Computed values

HISS gives a (110)-oriented surface of Au4ScCa in #123 (10.1 Å thick film) a work function φ of 3.70 eV.

DFT (PBEsol) gives a thin (001)-oriented layer of AlW (film thickness ~12 Å, {100}-oriented with respect to the parent cubic axes, Pt in place of the outermost Al) a work function φ of 5.18 eV.

DFT (r2SCAN) predicts that a (010)-oriented surface of AgLa2F8 in #12 (11.3 Å thick film) has a work function φ of 6.28 eV.

DFT (r2SCAN) predicts that a (10-10)-oriented surface of PdCo5 in #164 (13.1 Å thick film) has a work function φ of 4.62 eV.

DFT (r2SCAN) predicts that a (001)-oriented surface of NiTaB in #63 (4.6 Å thick film) has a work function φ of 4.52 eV.

DFT (LDA) predicts that a (101)-oriented surface of ZnFeTa4 in #124 (3.9 Å thick film) has a work function φ of 3.88 eV.

DFT (PBEsol) gives a (100)-oriented surface of Al2Co2Ti in #107 (11.2 Å thick film) a work function φ of 3.95 eV.

DFT (PBEsol) predicts that the (110) surface of VPd2Zn in P4/mmm (5.8 Å film) has a work function φ of 4.63 eV.

DFT (PBEsol) gives a (100)-oriented surface of Mo2WNb3 in #65 (4.5 Å thick film) (remark: doubtful: the cells may differ in a second way, such as a distortion that only some of them made, so their differences needn't come from the stated change) a work function φ of 4.46 eV.

hybrid DFT (HSE06) gives a (001)-oriented surface of Ni3Si4 in #12 (13.5 Å thick film) a work function φ of 4.49 eV.

DFT (r2SCAN) predicts that a (110)-oriented surface of C49 TiSi2 in #63 (10.2 Å thick film) has a work function φ of 3.34 eV. When TiSi2 (Fddd) is measured, the work function is 4.1 eV.

hybrid DFT (HSE06) gives the (001) surface of Cu7GaAl4 in P-1 (12.6 Å film) a work function φ of 4.65 eV.

r2SCAN+SOC gives a (10-10)-oriented surface of GaRhZr in #189 (6.2 Å thick film) a work function φ of 3.87 eV.

HSE12s predicts that a (110)-oriented surface of Cu3AuPd2 in #123 (8.6 Å thick film) (remark: doubtful) has a work function φ of 4.80 eV.

DFT (r2SCAN) gives a (010)-oriented surface of NiCoRu2Ge4 in #8 (3.7 Å thick film) a work function φ of 4.84 eV.

HISS gives a (100)-oriented surface of InAuPd4 in #12 (12.6 Å thick film) (remark: doubtful) a work function φ of 4.56 eV.